DFT results

Calculations on Sn4RuMg (space group I4/mcm) with PBEsol (remark: doubtful) yield a N(E) within ~0.4 eV of EF of 0.215 states/eV per atom. With vdW-DF-C09, we obtain for the (0001) surface plane of SnMn3 (space group P63/mmc) (d_slab = 8.5 Å) a total magnetic moment per atom of 1.58 μ_B/atom.